Relaxed structures from a DFT study of a Ga vacancy near the interface of pseudomorphic Al0.5Ga0.5N on GaN(0001)

They can include metastable forms and reference structures, such as a clean host or a free molecule. Learned potentials proposed many of the starting structures, and made any amorphous part.

A periodic cell (Al40Ga119N160, charge +1), relaxed in r2SCAN:
319
Lattice="12.7344 0 0 0 11.0283 0 0 0 25.6158" pbc="T T T"
N 6.631 1.922 0.432
N 3.204 1.848 0.644
N 4.799 10.085 0.647
N 0.037 1.839 0.729
N 9.642 1.845 0.727
N 1.611 4.592 0.672
N 4.808 4.576 0.712
N 8.01 4.607 0.736
N 11.172 4.604 0.73
N 0.012 7.349 0.679
N 3.201 7.339 0.723
N 6.382 7.339 0.684
N 9.562 7.354 0.727
N 1.61 10.105 0.711
N 7.972 10.117 0.75
N 11.156 10.104 0.689
Ga 4.854 0.937 1.098
Ga 1.634 0.914 1.336
Ga 3.179 3.648 1.344
Ga 6.431 3.678 1.33
Ga 1.596 6.427 1.343
Ga 0.014 9.185 1.337
Ga 3.206 9.199 1.336
Ga 6.371 9.184 1.339
Ga 8.065 0.923 1.355
Ga 11.199 0.903 1.365
Ga 0.028 3.674 1.358
Ga 9.605 3.667 1.391
Ga 4.8 6.448 1.363
Ga 7.974 6.445 1.36
Ga 11.164 6.442 1.358
Ga 9.575 9.192 1.355
N 4.845 0.94 3.148
N 1.631 0.919 3.288
N 7.995 0.925 3.292
N 11.179 0.913 3.315
N 0.027 3.678 3.306
N 3.206 3.678 3.283
N 6.393 3.668 3.266
N 9.581 3.677 3.325
N 1.61 6.432 3.295
N 4.798 6.429 3.299
N 7.976 6.433 3.307
N 11.163 6.436 3.307
N 0.022 9.188 3.293
N 3.212 9.195 3.286
N 6.39 9.184 3.288
N 9.575 9.19 3.305
Ga 0.04 1.837 3.939
Ga 3.243 1.825 3.882
Ga 6.393 1.831 3.914
Ga 1.616 4.596 3.94
Ga 4.798 4.589 3.925
Ga 7.982 4.595 3.938
Ga 0.022 7.354 3.941
Ga 3.203 7.357 3.93
Ga 6.386 7.355 3.944
Ga 9.571 7.353 3.945
Ga 1.616 10.109 3.925
Ga 4.806 10.138 3.881
Ga 7.98 10.107 3.929
Ga 11.169 10.104 3.946
Ga 9.589 1.835 3.95
Ga 11.174 4.601 3.951
N 3.216 1.833 5.85
N 0.024 1.839 5.891
N 6.386 1.838 5.868
N 9.571 1.836 5.897
N 1.613 4.594 5.889
N 4.797 4.593 5.876
N 7.973 4.593 5.888
N 11.162 4.596 5.9
N 0.018 7.351 5.892
N 3.202 7.353 5.882
N 6.381 7.354 5.891
N 9.566 7.351 5.896
N 1.609 10.109 5.88
N 4.794 10.122 5.851
N 7.976 10.111 5.882
N 11.16 10.106 5.896
Ga 1.621 0.92 6.512
Ga 4.796 0.92 6.515
Ga 7.975 0.918 6.523
Ga 11.165 0.917 6.529
Ga 0.02 3.675 6.531
Ga 3.205 3.668 6.511
Ga 6.383 3.672 6.523
Ga 9.567 3.676 6.529
Ga 1.61 6.434 6.525
Ga 4.789 6.431 6.523
Ga 7.972 6.433 6.528
Ga 11.159 6.435 6.534
Ga 0.02 9.19 6.527
Ga 3.206 9.196 6.509
Ga 6.377 9.197 6.513
Ga 9.565 9.191 6.529
N 1.606 0.92 8.472
N 4.786 0.919 8.47
N 7.966 0.919 8.479
N 11.153 0.919 8.482
N 0.009 3.676 8.485
N 3.195 3.672 8.469
N 6.375 3.674 8.479
N 9.558 3.676 8.482
N 1.602 6.433 8.479
N 4.783 6.43 8.479
N 7.966 6.432 8.481
N 11.15 6.434 8.488
N 0.01 9.19 8.48
N 3.196 9.191 8.47
N 6.373 9.191 8.47
N 9.557 9.19 8.485
Ga 0.011 1.835 9.114
Ga 3.195 1.838 9.111
Ga 6.374 1.836 9.117
Ga 9.56 1.838 9.115
Ga 1.604 4.594 9.112
Ga 4.782 4.592 9.114
Ga 7.966 4.595 9.117
Ga 11.149 4.594 9.12
Ga 0.01 7.353 9.116
Ga 3.192 7.353 9.112
Ga 6.374 7.353 9.111
Ga 9.555 7.351 9.12
Ga 1.602 10.109 9.11
Ga 4.784 10.111 9.11
Ga 7.963 10.108 9.115
Ga 11.152 10.109 9.115
N 3.187 1.838 11.068
N 6.364 1.836 11.076
N 9.551 1.838 11.072
N 12.732 1.835 11.073
N 1.596 4.595 11.069
N 4.773 4.592 11.075
N 7.959 4.595 11.073
N 11.138 4.592 11.078
N 9.546 7.349 11.079
N 0.002 7.352 11.071
N 3.182 7.35 11.072
N 6.369 7.352 11.069
N 1.59 10.107 11.07
N 4.777 10.111 11.067
N 7.955 10.108 11.075
N 11.144 10.109 11.07
Ga 1.592 0.918 11.699
Ga 4.773 0.917 11.713
Ga 7.958 0.919 11.704
Ga 11.139 0.916 11.712
Ga 0 3.675 11.7
Ga 3.182 3.674 11.713
Ga 6.367 3.676 11.706
Ga 9.546 3.674 11.716
Ga 1.589 6.431 11.71
Ga 4.776 6.433 11.702
Ga 7.955 6.43 11.716
Ga 11.142 6.434 11.703
Ga 3.184 9.191 11.698
Ga 6.364 9.188 11.711
Ga 9.55 9.191 11.702
Ga 12.731 9.189 11.711
N 1.613 0.936 13.654
N 4.737 0.899 13.684
N 7.979 0.937 13.662
N 11.101 0.899 13.681
N 0.021 3.693 13.656
N 3.145 3.658 13.684
N 6.39 3.693 13.664
N 9.508 3.658 13.688
N 1.55 6.415 13.678
N 4.799 6.449 13.661
N 7.919 6.412 13.688
N 11.164 6.451 13.659
N 3.206 9.208 13.654
N 6.328 9.17 13.68
N 9.572 9.208 13.658
N 12.692 9.172 13.68
Al 3.171 1.835 14.255
Ga 6.358 1.839 14.278
Al 9.541 1.836 14.261
Ga 12.723 1.836 14.269
Al 1.58 4.595 14.255
Ga 4.769 4.594 14.277
Al 7.948 4.593 14.271
Ga 11.134 4.596 14.271
Ga 3.173 7.352 14.267
Al 6.358 7.353 14.261
Ga 9.543 7.354 14.274
Al 12.723 7.353 14.259
Ga 1.582 10.108 14.269
Al 4.766 10.105 14.258
Ga 7.95 10.107 14.272
Al 11.131 10.108 14.263
N 3.129 1.815 16.153
N 9.501 1.816 16.16
N 0.008 1.853 16.232
N 1.538 4.576 16.153
N 7.906 4.572 16.18
N 11.154 4.614 16.235
N 6.32 7.336 16.161
N 12.682 7.333 16.158
N 3.195 7.367 16.229
N 9.563 7.373 16.238
N 1.602 10.124 16.23
N 4.728 10.083 16.157
N 7.972 10.125 16.235
N 11.089 10.089 16.164
N 6.379 1.856 16.25
N 4.792 4.609 16.251
Al 1.572 0.917 16.791
Ga 4.741 0.905 16.787
Al 7.95 0.915 16.793
Ga 11.115 0.911 16.806
Ga 3.148 3.666 16.783
Al 6.354 3.675 16.816
Ga 9.534 3.664 16.798
Al 12.718 3.676 16.79
Ga 1.564 6.429 16.794
Al 4.762 6.444 16.787
Ga 7.937 6.435 16.798
Al 11.128 6.438 16.797
Al 3.167 9.191 16.791
Ga 6.346 9.188 16.808
Al 9.534 9.194 16.807
Ga 12.707 9.186 16.801
N 1.594 0.936 18.686
N 4.705 0.884 18.747
N 7.973 0.932 18.692
N 0.009 3.692 18.686
N 3.115 3.652 18.749
N 4.788 6.467 18.688
N 11.149 6.458 18.697
N 3.19 9.207 18.687
N 9.553 9.214 18.712
N 11.077 0.899 18.772
N 9.506 3.648 18.767
N 6.376 3.69 18.759
N 1.533 6.414 18.758
N 7.909 6.418 18.766
N 6.321 9.173 18.776
N 12.673 9.173 18.765
Al 3.145 1.824 19.324
Ga 6.337 1.775 19.292
Ga 12.711 1.838 19.33
Al 1.552 4.592 19.319
Ga 4.71 4.624 19.268
Al 7.971 4.607 19.297
Ga 11.136 4.603 19.324
Ga 3.157 7.362 19.325
Al 6.347 7.353 19.337
Ga 9.535 7.364 19.347
Al 12.704 7.353 19.329
Ga 1.571 10.112 19.329
Al 4.742 10.094 19.334
Al 11.111 10.106 19.343
Al 9.515 1.827 19.35
Ga 7.943 10.123 19.369
N 3.106 1.816 21.205
N 1.525 4.573 21.212
N 7.913 4.561 21.223
N 6.315 7.318 21.235
N 12.671 7.333 21.223
N 4.714 10.068 21.213
N 11.068 10.086 21.238
N 6.333 1.839 21.279
N 9.455 1.813 21.255
N 12.721 1.853 21.291
N 4.76 4.616 21.279
N 11.152 4.623 21.287
N 3.189 7.357 21.288
N 9.537 7.375 21.32
N 1.594 10.123 21.291
Al 6.321 3.656 21.409
N 7.949 10.18 21.357
Ga 3.125 3.648 21.83
Al 4.754 6.439 21.849
Al 1.559 0.917 21.861
Ga 4.704 0.89 21.941
Ga 11.093 0.91 21.878
Al 7.873 0.988 21.948
Ga 9.551 3.661 21.86
Al 12.711 3.673 21.855
Ga 1.552 6.425 21.855
Ga 7.92 6.408 21.892
Al 11.12 6.446 21.865
Al 3.161 9.186 21.859
Ga 6.325 9.187 21.873
Al 9.509 9.211 21.892
Ga 12.696 9.187 21.866
N 3.177 9.152 23.748
N 4.561 0.782 23.793
N 1.557 0.939 23.75
N 11.061 0.893 23.834
N 3.108 3.641 23.791
N 0.018 3.688 23.751
N 9.59 3.652 23.802
N 7.878 6.261 23.849
N 1.525 6.394 23.817
N 4.796 6.418 23.751
N 11.152 6.472 23.761
N 6.316 9.126 23.827
N 9.511 9.235 23.788
N 12.667 9.171 23.823
N 7.886 1.125 23.915
Al 3.166 1.785 24.359
Ga 12.705 1.829 24.394
Al 1.54 4.584 24.395
Ga 11.172 4.624 24.396
Al 6.365 7.304 24.412
Ga 9.516 7.34 24.399
Ga 3.135 7.353 24.394
Al 12.712 7.361 24.399
Ga 1.581 10.114 24.372
Al 4.735 10.094 24.359
Al 11.107 10.106 24.41
Ga 7.87 10.158 24.437
Al 9.557 1.877 24.468
Al 8.072 4.416 24.519
Ga 4.538 4.675 24.459
N 7.239 2.311 24.731

A periodic cell (Al40Ga119N160, net moment 1 μB), relaxed in r2SCAN:
319
Lattice="12.7344 0 0 0 11.0283 0 0 0 25.6158" pbc="T T T"
N 6.146 1.731 0.489
N 7.919 4.546 0.63
N 3.119 1.825 0.718
N 9.517 1.826 0.66
N 12.707 1.829 0.729
N 1.579 4.582 0.675
N 4.774 4.569 0.66
N 11.129 4.58 0.715
N 3.173 7.322 0.725
N 6.359 7.324 0.672
N 9.541 7.323 0.723
N 12.723 7.338 0.678
N 4.746 10.04 0.73
N 1.58 10.095 0.74
N 7.942 10.063 0.707
N 11.126 10.094 0.674
Ga 7.914 0.885 1.203
Ga 11.105 0.901 1.322
Ga 6.327 3.629 1.266
Ga 3.171 3.672 1.32
Ga 9.528 3.651 1.306
Ga 12.727 3.667 1.342
Ga 1.572 6.412 1.333
Ga 4.776 6.402 1.317
Ga 7.937 6.399 1.315
Ga 11.139 6.418 1.343
Ga 6.358 9.148 1.346
Ga 9.544 9.171 1.334
Ga 12.71 9.173 1.334
Ga 4.651 0.832 1.364
Ga 1.545 0.904 1.368
Ga 3.155 9.145 1.368
N 7.906 0.912 3.2
N 6.347 3.629 3.23
N 1.563 0.9 3.317
N 4.739 0.89 3.296
N 11.111 0.901 3.283
N 3.166 3.661 3.283
N 9.529 3.66 3.267
N 12.718 3.662 3.297
N 1.572 6.415 3.292
N 4.764 6.406 3.281
N 7.939 6.402 3.275
N 11.128 6.418 3.297
N 3.16 9.164 3.317
N 6.346 9.162 3.298
N 9.532 9.174 3.291
N 12.712 9.172 3.294
Ga 3.153 1.828 3.933
Ga 6.34 1.81 3.91
Ga 9.508 1.818 3.885
Ga 12.701 1.823 3.929
Ga 1.575 4.58 3.929
Ga 4.764 4.568 3.906
Ga 7.934 4.564 3.9
Ga 11.12 4.578 3.919
Ga 3.17 7.321 3.929
Ga 6.353 7.324 3.924
Ga 9.53 7.332 3.917
Ga 12.718 7.336 3.932
Ga 1.567 10.088 3.939
Ga 4.755 10.077 3.937
Ga 7.936 10.104 3.894
Ga 11.121 10.093 3.926
N 3.166 1.826 5.887
N 6.349 1.822 5.866
N 9.524 1.822 5.854
N 12.713 1.826 5.886
N 1.578 4.581 5.886
N 4.766 4.577 5.868
N 7.938 4.576 5.862
N 11.124 4.581 5.878
N 3.172 7.333 5.886
N 6.354 7.336 5.88
N 9.533 7.338 5.876
N 12.72 7.339 5.888
N 1.576 10.094 5.894
N 4.76 10.094 5.889
N 7.943 10.104 5.86
N 11.127 10.096 5.882
Ga 1.572 0.907 6.521
Ga 4.759 0.905 6.516
Ga 7.941 0.906 6.511
Ga 11.118 0.908 6.509
Ga 3.172 3.665 6.517
Ga 6.352 3.659 6.513
Ga 9.531 3.659 6.503
Ga 12.717 3.664 6.519
Ga 1.578 6.42 6.522
Ga 4.764 6.415 6.516
Ga 7.945 6.414 6.51
Ga 11.125 6.42 6.516
Ga 3.168 9.173 6.523
Ga 6.358 9.177 6.51
Ga 9.531 9.179 6.508
Ga 12.717 9.178 6.523
N 1.581 0.912 8.479
N 4.766 0.912 8.472
N 7.947 0.912 8.47
N 11.129 0.913 8.468
N 3.176 3.67 8.473
N 6.357 3.667 8.471
N 9.539 3.667 8.463
N 12.724 3.67 8.477
N 1.583 6.426 8.478
N 4.767 6.423 8.475
N 7.95 6.423 8.468
N 11.132 6.426 8.475
N 3.174 9.181 8.48
N 6.36 9.182 8.469
N 9.538 9.183 8.47
N 12.723 9.183 8.478
Ga 3.175 1.832 9.11
Ga 6.357 1.83 9.112
Ga 9.541 1.832 9.107
Ga 12.721 1.831 9.111
Ga 1.584 4.589 9.111
Ga 4.767 4.587 9.114
Ga 7.951 4.587 9.106
Ga 11.13 4.587 9.109
Ga 3.175 7.343 9.114
Ga 6.361 7.345 9.106
Ga 9.539 7.345 9.108
Ga 12.726 7.346 9.111
Ga 1.581 10.102 9.114
Ga 4.769 10.102 9.108
Ga 7.949 10.102 9.11
Ga 11.131 10.104 9.107
N 3.183 1.839 11.066
N 6.362 1.836 11.07
N 9.549 1.839 11.063
N 12.728 1.835 11.071
N 1.591 4.595 11.068
N 4.771 4.593 11.072
N 7.958 4.595 11.063
N 11.136 4.592 11.069
N 3.179 7.35 11.074
N -0.001 7.352 11.067
N 6.366 7.353 11.064
N 9.544 7.351 11.069
N 1.587 10.107 11.073
N 4.775 10.11 11.065
N 7.953 10.108 11.069
N 11.141 10.11 11.065
Ga 1.591 0.92 11.703
Ga 4.771 0.918 11.712
Ga 7.957 0.92 11.701
Ga 11.137 0.918 11.711
Ga 3.18 3.674 11.714
Ga 6.366 3.676 11.702
Ga 9.546 3.675 11.711
Ga 12.733 3.676 11.701
Ga 1.588 6.432 11.713
Ga 4.775 6.434 11.703
Ga 7.954 6.432 11.71
Ga 11.141 6.434 11.7
Ga 3.183 9.191 11.703
Ga 6.363 9.189 11.712
Ga 9.549 9.191 11.7
Ga 12.73 9.19 11.711
N 1.629 0.944 13.657
N 4.749 0.908 13.68
N 7.994 0.944 13.655
N 11.115 0.908 13.679
N 0.036 3.7 13.656
N 3.157 3.663 13.682
N 6.402 3.701 13.656
N 9.523 3.664 13.679
N 1.566 6.421 13.681
N 7.93 6.421 13.678
N 4.811 6.458 13.658
N 11.178 6.458 13.654
N 3.22 9.216 13.657
N 6.339 9.179 13.68
N 9.585 9.216 13.655
N 12.708 9.179 13.679
Ga 0.008 1.845 14.277
Al 3.19 1.844 14.267
Ga 6.373 1.846 14.278
Al 9.555 1.845 14.264
Al 1.598 4.602 14.265
Ga 4.781 4.602 14.279
Al 7.963 4.602 14.263
Ga 11.148 4.602 14.274
Al 0.005 7.36 14.262
Ga 3.19 7.362 14.278
Al 6.372 7.361 14.264
Ga 9.556 7.36 14.273
Ga 1.599 10.118 14.28
Al 4.78 10.118 14.266
Ga 7.964 10.118 14.277
Al 11.148 10.116 14.261
N 3.165 1.829 16.165
N 9.527 1.83 16.161
N 0.044 1.866 16.237
N 6.406 1.869 16.237
N 1.571 4.587 16.162
N 4.814 4.624 16.24
N 7.933 4.588 16.159
N 11.183 4.623 16.233
N 6.343 7.348 16.16
N 12.713 7.345 16.158
N 3.223 7.387 16.239
N 9.59 7.381 16.232
N 1.634 10.14 16.241
N 4.752 10.108 16.163
N 7.996 10.141 16.237
N 11.121 10.102 16.156
Al 1.613 0.935 16.812
Ga 4.783 0.93 16.821
Al 7.971 0.937 16.809
Ga 11.147 0.926 16.804
Al 0.016 3.69 16.802
Ga 3.186 3.68 16.813
Al 6.382 3.69 16.806
Ga 9.552 3.685 16.805
Ga 1.595 6.442 16.806
Ga 7.96 6.442 16.805
Al 11.158 6.448 16.798
Al 4.79 6.45 16.802
Ga 0.004 9.199 16.806
Al 3.203 9.211 16.813
Ga 6.365 9.202 16.813
Al 9.565 9.207 16.799
N 1.655 0.959 18.71
N 8.002 0.962 18.704
N 0.052 3.712 18.695
N 6.416 3.714 18.703
N 4.823 6.473 18.696
N 11.194 6.47 18.691
N 3.244 9.239 18.712
N 9.601 9.229 18.69
N 4.772 0.926 18.786
N 11.13 0.917 18.761
N 3.168 3.666 18.777
N 9.53 3.678 18.763
N 1.578 6.432 18.767
N 7.939 6.434 18.765
N 6.341 9.195 18.773
N 12.721 9.189 18.766
Ga 0.027 1.857 19.341
Al 9.564 1.852 19.333
Al 1.604 4.608 19.337
Ga 4.796 4.62 19.333
Al 7.967 4.613 19.335
Ga 11.166 4.615 19.332
Al 0.011 7.366 19.334
Ga 3.207 7.381 19.34
Al 6.376 7.373 19.335
Ga 9.575 7.376 19.33
Ga 1.616 10.131 19.347
Ga 7.981 10.132 19.342
Al 11.153 10.124 19.336
Al 3.211 1.848 19.367
Ga 6.397 1.871 19.376
Al 4.792 10.143 19.37
N 9.546 1.842 21.21
N 1.579 4.593 21.229
N 7.939 4.604 21.238
N 12.717 7.349 21.225
N 6.346 7.358 21.224
N 11.127 10.107 21.226
N 3.207 1.824 21.276
N 0.066 1.871 21.299
N 4.814 4.646 21.294
N 11.196 4.627 21.292
N 3.233 7.407 21.3
N 9.605 7.388 21.286
N 1.645 10.146 21.308
N 8.005 10.14 21.285
N 4.769 10.155 21.284
N 6.436 1.921 21.365
Al 1.629 0.937 21.882
Al 8.007 0.937 21.928
Ga 11.152 0.933 21.872
Al 0.026 3.692 21.866
Ga 3.192 3.69 21.877
Al 6.38 3.748 21.897
Ga 9.563 3.679 21.852
Al 11.165 6.449 21.861
Ga 1.602 6.451 21.863
Al 4.794 6.472 21.87
Ga 7.971 6.466 21.857
Ga 0.008 9.203 21.869
Al 3.213 9.228 21.888
Ga 6.385 9.21 21.88
Al 9.572 9.213 21.869
Ga 4.853 0.977 21.97
N 8.169 0.847 23.724
N 1.674 0.948 23.775
N 11.169 0.914 23.826
N 0.065 3.706 23.761
N 3.205 3.669 23.829
N 9.505 3.664 23.806
N 1.577 6.426 23.82
N 7.948 6.44 23.813
N 11.201 6.446 23.755
N 4.824 6.48 23.753
N 3.251 9.243 23.782
N 6.352 9.169 23.834
N 9.626 9.18 23.756
N 12.723 9.176 23.827
N 4.841 0.949 24.078
Ga 4.966 4.546 24.287
Ga 0.031 1.848 24.391
Al 9.547 1.816 24.368
Al 1.626 4.608 24.393
Al 7.958 4.629 24.354
Ga 11.158 4.596 24.378
Al 0.01 7.353 24.394
Ga 3.21 7.355 24.389
Al 6.377 7.356 24.389
Ga 9.585 7.357 24.385
Ga 1.612 10.118 24.405
Ga 7.994 10.132 24.358
Al 11.15 10.115 24.386
Al 3.169 1.88 24.457
Al 4.819 10.071 24.471
N 5.832 1.882 24.689

A periodic cell (Al40Ga119N160, net moment 3 μB), relaxed in r2SCAN:
319
Lattice="12.7344 0 0 0 11.0283 0 0 0 25.6158" pbc="T T T"
N 0 1.842 0.732
N 3.168 1.843 0.689
N 9.56 1.844 0.692
N 1.588 4.595 0.685
N 4.766 4.602 0.735
N 7.969 4.601 0.693
N 11.146 4.598 0.731
N 6.365 7.347 0.685
N 3.18 7.351 0.731
N 9.556 7.353 0.731
N 12.732 7.353 0.684
N 1.592 10.112 0.729
N 4.771 10.092 0.688
N 7.961 10.098 0.734
N 11.14 10.111 0.684
N 6.366 1.838 0.9
Ga 4.746 0.902 1.315
Ga 7.984 0.91 1.331
Ga 11.142 0.916 1.345
Ga 3.174 3.676 1.349
Ga 6.372 3.704 1.331
Ga 1.583 6.43 1.343
Ga 7.957 6.437 1.345
Ga 6.362 9.182 1.348
Ga 12.727 9.188 1.339
Ga 1.589 0.921 1.356
Ga 0.005 3.681 1.356
Ga 9.55 3.676 1.352
Ga 4.777 6.441 1.355
Ga 11.15 6.437 1.355
Ga 3.181 9.188 1.355
Ga 9.56 9.191 1.354
N 1.59 0.919 3.309
N 4.765 0.913 3.292
N 7.967 0.916 3.301
N 11.142 0.918 3.302
N 0.001 3.677 3.31
N 3.179 3.676 3.304
N 6.368 3.685 3.302
N 9.55 3.676 3.306
N 1.588 6.432 3.301
N 4.775 6.436 3.308
N 7.957 6.434 3.302
N 11.144 6.434 3.309
N 3.182 9.19 3.308
N 6.364 9.187 3.303
N 9.554 9.19 3.308
N 12.731 9.189 3.299
Ga 3.182 1.838 3.938
Ga 6.365 1.837 3.916
Ga 9.552 1.838 3.939
Ga 12.733 1.838 3.939
Ga 1.59 4.596 3.943
Ga 4.773 4.596 3.935
Ga 7.96 4.597 3.939
Ga 11.143 4.596 3.94
Ga 0 7.354 3.94
Ga 3.18 7.351 3.937
Ga 6.367 7.351 3.942
Ga 9.55 7.352 3.938
Ga 1.589 10.108 3.937
Ga 4.774 10.108 3.937
Ga 7.958 10.107 3.934
Ga 11.143 10.11 3.94
N 3.182 1.838 5.894
N 6.365 1.837 5.881
N 9.55 1.838 5.895
N 12.733 1.838 5.895
N 1.59 4.595 5.897
N 4.774 4.595 5.892
N 7.958 4.595 5.895
N 11.142 4.595 5.896
N -0.001 7.352 5.896
N 3.182 7.352 5.894
N 6.366 7.352 5.897
N 9.55 7.352 5.895
N 1.59 10.109 5.894
N 4.774 10.109 5.893
N 7.957 10.108 5.892
N 11.142 10.109 5.896
Ga 1.59 0.918 6.528
Ga 4.776 0.92 6.524
Ga 7.955 0.919 6.524
Ga 11.141 0.919 6.529
Ga 3.183 3.676 6.527
Ga 6.365 3.673 6.524
Ga 9.549 3.676 6.528
Ga 12.732 3.676 6.53
Ga 1.59 6.433 6.53
Ga 4.773 6.432 6.528
Ga 7.958 6.433 6.529
Ga 11.141 6.433 6.53
Ga -0.001 9.19 6.529
Ga 3.182 9.19 6.528
Ga 6.366 9.19 6.527
Ga 9.549 9.19 6.528
N 1.59 0.918 8.486
N 4.774 0.919 8.48
N 7.956 0.919 8.483
N 11.141 0.919 8.484
N 3.182 3.675 8.483
N 6.365 3.675 8.483
N 9.549 3.676 8.483
N 12.732 3.675 8.487
N 1.59 6.433 8.485
N 4.773 6.432 8.486
N 7.957 6.433 8.484
N 11.14 6.433 8.487
N 3.182 9.19 8.486
N 6.365 9.19 8.482
N 9.549 9.19 8.486
N 12.733 9.19 8.484
Ga 3.184 1.838 9.116
Ga 6.364 1.837 9.118
Ga 9.549 1.838 9.116
Ga 12.732 1.837 9.12
Ga 1.591 4.595 9.117
Ga 4.773 4.593 9.118
Ga 7.958 4.595 9.116
Ga 11.139 4.594 9.12
Ga -0.001 7.352 9.118
Ga 3.181 7.351 9.12
Ga 6.366 7.352 9.117
Ga 9.548 7.351 9.12
Ga 1.589 10.108 9.12
Ga 4.775 10.11 9.116
Ga 7.956 10.109 9.118
Ga 11.142 10.109 9.117
N 3.184 1.838 11.071
N 6.363 1.836 11.076
N 9.551 1.838 11.071
N 12.73 1.836 11.078
N 1.592 4.596 11.072
N 4.771 4.593 11.077
N 7.959 4.595 11.071
N 11.138 4.593 11.078
N 0 7.353 11.073
N 3.179 7.35 11.078
N 6.367 7.353 11.072
N 9.546 7.35 11.078
N 1.587 10.107 11.078
N 4.776 10.11 11.071
N 7.955 10.107 11.077
N 11.143 10.11 11.072
Ga 1.591 0.919 11.705
Ga 4.771 0.917 11.715
Ga 7.958 0.919 11.704
Ga 11.138 0.917 11.715
Ga -0.001 3.676 11.705
Ga 3.18 3.674 11.715
Ga 6.367 3.676 11.704
Ga 9.546 3.674 11.715
Ga 1.588 6.431 11.716
Ga 4.775 6.433 11.704
Ga 7.955 6.431 11.715
Ga 11.142 6.433 11.705
Ga 3.183 9.19 11.705
Ga 6.363 9.189 11.715
Ga 9.55 9.191 11.705
Ga 12.73 9.188 11.716
N 1.622 0.937 13.658
N 4.742 0.9 13.681
N 7.989 0.937 13.657
N 11.11 0.9 13.681
N 0.03 3.694 13.657
N 3.151 3.657 13.681
N 6.397 3.694 13.657
N 9.518 3.657 13.681
N 1.559 6.415 13.681
N 7.926 6.414 13.681
N 4.805 6.451 13.657
N 11.172 6.451 13.658
N 3.213 9.208 13.658
N 6.334 9.172 13.681
N 9.581 9.208 13.658
N 12.701 9.172 13.682
Ga -0.001 1.838 14.275
Al 3.182 1.837 14.263
Ga 6.367 1.838 14.274
Al 9.549 1.837 14.263
Al 1.59 4.595 14.263
Ga 4.775 4.595 14.275
Al 7.957 4.595 14.262
Ga 11.142 4.596 14.275
Ga 3.183 7.352 14.275
Al 6.366 7.351 14.262
Ga 9.55 7.352 14.275
Al 12.733 7.352 14.264
Ga 1.591 10.109 14.275
Al 4.774 10.109 14.263
Ga 7.959 10.109 14.275
Al 11.141 10.109 14.263
N 3.149 1.818 16.157
N 9.516 1.818 16.158
N 0.028 1.855 16.233
N 6.395 1.854 16.233
N 1.556 4.576 16.157
N 4.803 4.612 16.233
N 7.924 4.575 16.157
N 11.171 4.612 16.232
N 6.332 7.332 16.156
N 12.7 7.333 16.159
N 3.211 7.369 16.233
N 9.579 7.369 16.233
N 1.619 10.126 16.233
N 4.74 10.089 16.157
N 7.987 10.126 16.233
N 11.108 10.089 16.158
Al 1.594 0.921 16.799
Ga 4.765 0.913 16.802
Al 7.961 0.921 16.798
Ga 11.133 0.914 16.803
Al 0.003 3.679 16.799
Ga 3.173 3.671 16.801
Al 6.37 3.678 16.798
Ga 9.542 3.672 16.8
Ga 1.582 6.428 16.804
Al 4.778 6.436 16.798
Ga 7.949 6.428 16.802
Al 11.145 6.436 16.799
Al 3.186 9.192 16.799
Ga 6.357 9.184 16.802
Al 9.554 9.192 16.799
Ga 12.725 9.186 16.805
N 1.624 0.939 18.692
N 7.991 0.939 18.692
N 0.033 3.696 18.692
N 6.4 3.695 18.692
N 4.809 6.453 18.691
N 11.176 6.454 18.693
N 3.216 9.21 18.692
N 9.585 9.21 18.692
N 4.741 0.899 18.761
N 11.109 0.9 18.761
N 3.148 3.657 18.758
N 9.519 3.658 18.758
N 1.558 6.415 18.763
N 7.926 6.415 18.761
N 6.333 9.168 18.759
N 12.7 9.172 18.764
Ga 0.006 1.843 19.334
Al 3.176 1.836 19.329
Ga 6.372 1.841 19.33
Al 9.546 1.837 19.327
Al 1.585 4.593 19.332
Ga 4.778 4.599 19.328
Al 7.955 4.592 19.327
Ga 11.149 4.6 19.333
Al 6.361 7.347 19.333
Ga 3.19 7.356 19.334
Ga 9.557 7.356 19.334
Al 12.728 7.35 19.333
Ga 1.598 10.114 19.335
Al 4.77 10.104 19.33
Ga 7.964 10.11 19.329
Al 11.136 10.107 19.334
N 3.146 1.82 21.218
N 9.514 1.822 21.216
N 1.554 4.576 21.224
N 7.926 4.571 21.216
N 6.331 7.325 21.226
N 12.697 7.334 21.225
N 4.741 10.084 21.219
N 11.103 10.091 21.227
N 0.029 1.858 21.294
N 6.393 1.853 21.3
N 4.8 4.61 21.285
N 11.173 4.615 21.295
N 3.214 7.369 21.295
N 9.58 7.371 21.295
N 1.623 10.128 21.297
N 7.984 10.123 21.286
Al 1.597 0.924 21.865
Ga 4.773 0.917 21.863
Al 7.955 0.923 21.854
Ga 11.128 0.918 21.865
Al 0.003 3.68 21.864
Ga 3.172 3.67 21.861
Al 6.369 3.671 21.852
Ga 9.54 3.671 21.863
Ga 1.581 6.429 21.863
Al 4.778 6.429 21.866
Ga 7.95 6.422 21.866
Al 11.146 6.438 21.865
Al 3.189 9.193 21.866
Ga 6.356 9.181 21.862
Al 9.55 9.195 21.867
Ga 12.723 9.188 21.866
N 8.161 0.844 23.713
N 6.404 3.891 23.713
N 4.55 0.787 23.769
N 1.612 0.943 23.762
N 11.117 0.905 23.826
N 0.035 3.7 23.761
N 3.137 3.662 23.823
N 9.527 3.663 23.826
N 1.55 6.413 23.823
N 7.937 6.419 23.827
N 4.802 6.454 23.763
N 11.182 6.457 23.761
N 3.21 9.195 23.762
N 6.332 9.154 23.824
N 9.589 9.206 23.762
N 12.697 9.174 23.825
Ga 0.001 1.848 24.395
Al 3.151 1.859 24.416
Al 9.566 1.858 24.419
Al 1.581 4.599 24.401
Ga 4.758 4.59 24.407
Al 7.987 4.601 24.419
Ga 11.154 4.605 24.394
Ga 3.179 7.346 24.395
Al 6.365 7.336 24.4
Ga 9.563 7.358 24.394
Al 12.73 7.356 24.4
Ga 1.596 10.114 24.391
Al 4.776 10.067 24.415
Ga 7.948 10.096 24.406
Al 11.136 10.113 24.399
